Simulation summary

[r²SCAN] amorphous In-Ga-Zn-O (In:Ga:Zn = 2:1:2), Zn atom (bonded to 3 O; to 4 O without the defect; 2.01 Å from the defect) at an O vacancy (charge 0; the missing O was bonded to 2 In and 1 Zn; nearest metals In at 1.7 Å, In at 1.9 Å, Zn at 2.0 Å, Zn at 2.9 Å and Ga at 3.6 Å) (remark: not checked against measurements; a learned potential made the glass; with the core hole its sign may differ): initial-state Zn 1s binding-energy shift (relative to its element's mean in the defect-free film) = 0.69 eV, initial-state Zn 1s binding-energy shift (relative to the same atom without the defect) = 0.86 eV
[RPBE//r2SCAN+rVV10] SrTiO3(001) (tetragonal, SrO-terminated), bare before adsorption of 5.0 HBr per nm², removal of one surface atom as SrBr2(g), cell area 1.21 nm² (remark: not checked against measurements; a rebuilt layer, which a real surface needn't reach; an upper bound): removal energy (at the easiest site found, with any ligands taken from the surface) = 2.16 eV
[r²SCAN] IrSi (Pnma, #62), V_Ir–Ar complex (remark: not checked against measurements; the small cell strains the interstitial, raising its energy): log10 of the vacancies per host atom needed to trap half of the Ar (100 °C) = -29.4, log10 of the vacancies per host atom needed to trap half of the Ar (400 °C) = -16.4, log10 of the vacancies per host atom needed to trap half of the Ar (800 °C) = -10.3
[r2SCAN on HSE06 geometries] α-Al2O3 (R-3c), Ga on Al's site next to Zn on Al's site, charge +1, spin 1, about C1 symmetry, nucleus: O with 3 Al at 1.89 to 1.96 Å and 1 Zn at 2.07 Å, 2.63 Å from the atom with the most spin (remark: HSE06, which gave the structure, may spread the hole too far; in a test radical the isotropic part was over 25% off the all-electron value): isotropic ¹⁷O hyperfine coupling a = -19.7 MHz, axial ¹⁷O hyperfine coupling b (A∥ = a + 2b) = -20.1 MHz
[transition-state theory on HSE06-D3(BJ)//r2SCAN+rVV10 with a CCSD(T) cluster correction] hydroxylated α-cristobalite SiO2(101) (single silanols, 4.9 OH/nm²), reaction O-H* + SiH3Me → O-SiH2Me* + H2 (first ligand exchange), simulation cell of area 1.63 nm² (remark: r2SCAN+rVV10 missed its lab check on barriers): log10 of the rate constant of crossing the barrier in s⁻¹ (from the adsorbed state, 300 °C) = -4.0, log10 of the rate constant of crossing the barrier in s⁻¹ (from the adsorbed state, 400 °C) = -1.8
[DD-PBE0 on HSE06 geometries] rutile GeO2, Al–N complex (Al(Ge)–N(O)), charge +1, spin 1/2, about C1 symmetry, nucleus: Al with 5 O at 1.76 to 1.97 Å and 1 N at 1.89 Å, part of the defect, 1.89 Å from the atom with the most spin (remark: this charge is never the stable one; the isotropic part lacks core polarization): isotropic ²⁷Al hyperfine coupling a = -14.1 MHz, axial ²⁷Al hyperfine coupling b (A∥ = a + 2b) = 1.90 MHz
[r2SCAN on r2SCAN+rVV10 geometries] bare TiN(100), surface N atom (bonded to 5 Ti, and to In of the adsorbate; 0.1 Å below the adsorbate-free surface's top heavy atom) beside the adsorbed product of the step InMe3 → InMe2* + Me*, coverage 0.86 per nm² (remark: the product may have lower forms): Bader charge of N (ground state) = -1.75 e, Bader charge of N (with the core hole, counting its charge) = -1.47 e
[r²SCAN] N on O's site near the interface of amorphous Al2O3 on amorphous In3GaZn2O8, 5.3 Å into the amorphous Al2O3 from interface 1, at a site bonded to 4 Al, Fermi level at the VBM of amorphous In3GaZn2O8, against N2 molecules and O2 molecules (remark: one site in one model; not checked against measurements): formation energy (charge +1) = 4.68 eV, formation energy (charge 0) = 5.11 eV, formation energy (charge -1) = 6.31 eV
[PBEsol ΔSCF on r2SCAN+rVV10 geometries] hydroxylated anatase TiO2(001), with 4.7 terminal OH per nm², C atom (in C10H31N5Ta; bonded to 3 H and N; one of 10 alike) of reacted Ta(NMe2)5 (turned into C10H31N5Ta (with H from the slab, on O)), coverage 0.78 per nm² (remark: not checked against measurements; the real surface's full reconstruction is left out; other products may be lower): core-level C 1s binding-energy shift (relative to C bonded to 3 H and N in gaseous Ta(NMe2)5) = -0.04 eV
[r2SCAN-D4//ωB97X-D3(BJ)] gas-phase protonolysis RuOF4 + (CH3)2NNH2 → RuO(CH3N(CH3)NH)F3 + HF (remark: the same calculation in ωB97M-V missed its lab check on activation energies): activation enthalpy at 298 K (from separated reactants, singlet path) = -108.5 kJ/mol
[r2SCAN on HSE06 geometries] Si, Pt–Te complex (Pt(Si)–Te(Si)), charge +1, spin 1/2, about Cs symmetry, nucleus: Si with 1 Pt at 2.32 Å and 3 Si at 2.33 to 2.41 Å, 2.32 Å from the atom with the most spin, mean of 2 alike: net spin on the atom (in its Voronoi cell) = 0.063 electrons
[rev-vdW-DF2] Ru(10-10) with one Ru atom 4.6 Å below the surface replaced by Co (remark: this method missed its lab check on pure metals; its moment differs between functionals, so its structure may too; a lower magnetic state may have been missed): substitution energy (Co taken from ferromagnetic solid Co, Ru returned to solid Ru) = 0.33 eV
[TASK] an O vacancy with added F near the interface of amorphous HfO2 on amorphous Al2O3, 1.9 Å into the amorphous HfO2 from interface 1 (remark: one site in one model; shallow levels aren't counted; a nearby site is lower; a lower state of another sort isn't counted): stable charge with the Fermi level at the VBM of amorphous HfO2 = 1 e, stable charge with the Fermi level at the CBM of amorphous HfO2 = -1 e
[HSE06 on r2SCAN geometries] MgZnO2:In (space group Pmc2₁) with In substituting 6.25% of Zn, [In_Zn] = 1.3×10²¹ cm⁻³, atomically ordered alloy, neutral dopants on a regular lattice, r2SCAN cell of the dopant-free crystal, SOC off (remark: this method missed its lab check): computed change in the band gap on doping (between the host-like band edges) = -0.329 eV
[r2SCAN+rVV10] ferroelectric Pca2_1 Hf0.5Zr0.5O2(001) film sandwiched between Mo(110) electrodes under short-circuit conditions, 8 cation planes thick, ordered alloy, bcc Mo strained to fit the film, abrupt single-domain model, polarization counted from cubic fluorite, with Ta in place of the metal of the electrode's first plane at its top interface, polarized toward the top interface, at the interface that the polarization points away from (remark: not checked against measurements): areal density of contacts from the film's O to the electrode's Mo = 18.9 per nm², shortest length of contacts from the film's O to the electrode's Mo = 2.07 Å, mean length of contacts from the film's O to the electrode's Mo = 2.18 Å, areal density of contacts from the film's Zr to the electrode's Mo = 13.9 per nm², shortest length of contacts from the film's Zr to the electrode's Mo = 2.93 Å, mean length of contacts from the film's Zr to the electrode's Mo = 3.39 Å
[HSE06] rutile SnO2 (P42/mnm, #136), In–In complex (In(Sn)–In(Sn)), charge 0, spin 1, about Cs symmetry, nucleus: O with 2 Sn at 2.16 to 2.18 Å and 1 In at 2.30 Å, 3.33 Å from the atom with the most spin: principal ¹⁷O hyperfine value (smallest in size) = 39.8 MHz, principal ¹⁷O hyperfine value (middle in size) = 40.5 MHz, principal ¹⁷O hyperfine value (largest in size) = -157 MHz, core-polarization part of the isotropic ¹⁷O hyperfine coupling = 56.4 MHz
[optB86b-vdW on r2SCAN geometries] MoP (P-6m2, #187), Na substituting for Mo (Na(Mo)), rich limits from the elemental reference phases or the onset of spontaneous vacancy formation, neglecting secondary compound phases (remark: not checked against measurements): solution energy (Mo-rich, Na from bulk Na) = 2.51 eV, solution energy (P-rich, Na from bulk Na) = 1.14 eV
[PBEsol on HSE06 geometries] ZnO, N–S complex (N(O)–S(O)), charge +2, spin 1/2, about C1 symmetry, nucleus: Zn with 3 O at 1.95 to 1.97 Å and 1 N at 2.05 Å, 2.05 Å from the atom with the most spin: quadrupole coupling eQVzz/h of ⁶⁷Zn = 14.2 MHz, net spin on the atom (in its Voronoi cell) = 0.009 electrons
[PBE0-D3(BJ)//ωB97X-D3(BJ)] W(CH3)6 + GeH4 → WH(CH3)5 + GeH3CH3 (gas-phase ligand exchange) (remark: not checked against measurements): reaction enthalpy at 298 K = -35.6 kJ/mol
[RPBE//rev-vdW-DF2] CH3NCH2_ads → CH3NCH_ads + H_ads on aluminum-terminated Ni2Al3(10-11): activation barrier from the adsorbed reactant = 0.65 eV, energy of the transition state relative to the gas-phase reactant = -1.12 eV
[LDA on r2SCAN+rVV10 geometries] wurtzite-phase Al0.67Sc0.33N(0001) layer between two nickel (111) contacts held at the same potential, tFE = 8 cation layers, ordered alloy (minority-cation zigzag chains), Ni (fcc) strained to the FE, abrupt interfaces, single domain (remark: the same calculation in r2SCAN+rVV10 missed its lab check; includes any change in the interface's bonding): change in the electron barrier on polarization switching (pointing away from the electrode minus toward it) = -0.09 eV
[PBEsol on HSE06 geometries] beta-Ga2O3 (C2/m), Li on Ga's site, charge +1, spin 3/2, on the Ga site with 4 O at a mean 1.84 Å, about Cs symmetry, nucleus: Ga with 6 O at 1.93 to 2.06 Å, 4.39 Å from the atom with the most spin, mean of 2 alike (remark: the ground state is unsure): net spin on the atom (in its Voronoi cell) = -0.005 electrons
[LAK + Landauer transport] fcc Ir Σ5(001) twist GB with S solute, taking the place of iridium atoms, 1.35 solute atoms per square nanometre (remark: the same calculation in r2SCAN missed its lab check on pure metals' clean boundaries; may not be converged): specific resistance added to the clean boundary's = 0.089 fΩ m², specific resistance = 0.712 fΩ m², mean electron reflection probability = 58.7 %, Landauer conductance per area = 0.8235 ×10¹⁵ S/m²
[optB88-vdW//rev-vdW-DF2] splitting of adsorbed Si3H8 into adsorbed SiH3SiH2SiH2 and one hydrogen adatom on Si-terminated NbSi2(10-12) with silicon predeposited at an areal density of 13.7 atoms/nm², A = 1.53 nm² (remark: the same calculation in rev-vdW-DF2 missed its lab check on clean surfaces' barriers; the layer has a lower arrangement that the search missed; it binds differently on the clean surface): energy of the transition state less that on the clean surface, both relative to the gas = 1.12 eV
[DD-RSH-CAM] ordered Mg0.125Zn0.875Se (F-43m, #216), Si substituting for Se (Si(Se)), ordered alloy, 16e site, 4 Zn neighbours at a mean 2.47 Å (remark: a further charge may be stable): highest stable charge = 4 e, lowest stable charge = -2 e
[r²SCAN] amorphous In-Ga-Zn-O (In:Ga:Zn = 1:2:1), O atom (bonded to 1 In, 2 Ga and 1 Zn at 1.88 to 2.21 Å), melt-quench model no. 6, without defects (remark: such values missed their lab check; a learned potential made the glass; the sign means little, as η is near 1): quadrupole coupling C_Q of ¹⁷O = -2.41 MHz, field-gradient asymmetry η = 0.96
[PBEsol at r2SCAN's lattice] CdTe, P–P complex (P(Te)–P(Te)), charge +2, C1 symmetry, local vibrational mode: the 2nd highest of 7 found about its light atoms, mainly a stretch of Cd-P: harmonic wavenumber (64-site cell, one k-point) = 314 cm-1
[RPBE + transition-state theory with a kT/h prefactor] regular Si–N bond in the interfacial region of Si4O5N2 on Si(001), 0.9 Å into the Si from interface 1, total charge 0, reaction: Si-N + H2O → Si-OH + H-N (remark: one path at one site in one model; an end point may not be fully relaxed; not checked against measurements): log10 of the zero-point-corrected forward rate per second (at 125 °C) = -38.7, log10 of the zero-point-corrected forward rate per second (at 400 °C) = -17.4, log10 of the zero-point-corrected reverse rate per second (at 125 °C) = -14.0, log10 of the zero-point-corrected reverse rate per second (at 400 °C) = -2.8
[r2SCAN+rVV10 + transition-state theory with a kT/h prefactor] a Si dangling bond (backed by two Si and one O) near the interface of HfO2 on Si(001), 0.4 Å into the Si from interface 1, the upper (001) face of Si against HfO2, total charge 0, reaction: Si-H + NH3 → Si-NH2 + H2 (remark: one path at one site in one model; not checked against measurements): log10 of the zero-point-corrected forward rate per second (at 125 °C) = -4.7, log10 of the zero-point-corrected forward rate per second (at 400 °C) = 2.7
[HSE06 on r2SCAN geometries] amorphous InZnO_x (In/Zn = 5/1), Zn atom (bonded to 4 O; 3.61 Å from the defect) at interstitial H (charge -1; as H on metal; nearest metals In at 1.7 Å, In at 1.8 Å, In at 2.7 Å, Zn at 3.4 Å and Zn at 3.6 Å) (remark: such values missed their lab check; a learned potential made the glass; usually not the lowest form at this charge): quadrupole coupling C_Q of ⁶⁷Zn = 30.6 MHz
[r2SCAN+rVV10] bare WO3(001) slab of the monoclinic polymorph, reaction H2O → OH* + H* (dissociative adsorption), surface supercell of 1.08 nm²: length of the new H-O bond in the product = 0.97 Å, length of the new O-W bond in the product = 1.95 Å
[LAK on r2SCAN geometries] amorphous In-Ga-Zn-O (In:Ga:Zn = 2:1:3), O atom (bonded to 2 In and 1 Zn; 3.71 Å from the defect) at an O vacancy (charge +2; the missing O was bonded to 2 In and 1 Zn; nearest metals Zn at 2.3 Å, In at 2.3 Å, In at 2.8 Å, In at 3.1 Å and In at 3.2 Å) (remark: such values missed their lab check; a learned potential made the glass): quadrupole coupling C_Q of ¹⁷O = 3.55 MHz